Calculated properties

CaMg2Ag2 (I4/mmm) | GGA-PBEsol | density of states within about 0.2 eV of the Fermi energy: 0.494 states/eV per atom | GH: 13.14 GPa | Young's modulus E in the Hill approximation: 36.16 GPa | elastic stiffness c11: 51.48 GPa | elastic stiffness c12: 46.04 GPa | elastic stiffness c13: 41.06 GPa
Li3Sb (trilithium antimonide) (Fm-3m, #225), [110]–[001] shear strain: +3.6% | AM05 | min. optical phonon freq. at Γ (imag. as negative): 167.7 cm⁻¹